First-principles data

| Crystal | Theory | Remark | Result |
|---|---|---|---|
| complex formation equilibrium NH3 + [Mn(NH3)5(H2O)]²⁺ ⇌ [Mn(NH3)6]²⁺ + H2O in aqueous medium | PBE0-D3(BJ)/SMD//B3LYP-D4 with no outer waters | the same calculation in ωB97M-V/SMD missed its lab check; the method's mean absolute error on like measurements is 8.8 log units | common logarithm of the equilibrium binding constant at 25 °C 1.5 |
| aqueous equilibrium [LaF5]²⁻ + F⁻ ⇌ [LaF6]³⁻ | ωB97M-V/SMD//B3LYP-D4 with no outer waters | this method missed its lab check; the method's mean absolute error on like measurements is 8.1 log units | common logarithm of the equilibrium binding constant at 25 °C 5.1; standard free energy of reaction (ΔG°_r, 25 °C) -29.4 kJ mol⁻¹ |